Q: What does r2SCAN give for Fe₄Sb₃AsS₄ (space group P1) (remark: doubtful: it includes the strain energy of another functional's geometry)?
A: The formation enthalpy is -0.27 eV atom⁻¹.

Task: estimate the TPSS result for TaZrN (space group P31m) (remark: doubtful: it includes the strain energy of another functional's geometry).
Answer: formation enthalpy -1.13 eV atom⁻¹